Computed values

wurtzite-derived Zn3WN4 | HSE06 (remark: with a line 97% as strong at 736 cm⁻¹) | HSE06 frequency of the strongest IR mode: 700 cm^-1
wurtzite-derived Mg2PN3 | HSE06 | HSE06 frequency of the strongest IR mode: 997 cm^-1 | integrated molar absorption coefficient of the strongest IR line at the HSE06 level: 1305 km/mol per formula unit | volume-normalised total infrared band strength at the HSE06 level: 97.23 km/mol per Å³ | fraction of the total IR intensity in the strongest line (HSE06): 21 % | frequency of the highest optical mode at Γ calculated with the HSE06 hybrid functional, neglecting LO–TO splitting: 1021 cm^-1